formula; space group; functional; optical dielectric constant calculated with r2SCAN
LiBTe2; I-42d; r2SCAN; 7.19